crystal	symmetry	method	result
Mn2OSe	I-42d	r2SCAN+rVV10	mean altermagnetic splitting 0.076 eV; lead of the best altermagnetic order over the best other 5.8 meV per magnetic atom
FeS2Tl	Ima2	r2SCAN	mean altermagnetic splitting 0.080 eV; lead of the best altermagnetic order over the best other 94.6 meV per magnetic atom
ScMnAl	P4122	r2SCAN	mean altermagnetic splitting 0.137 eV; largest altermagnetic splitting 0.62 eV; spin polarisation of a current along its best direction 22 %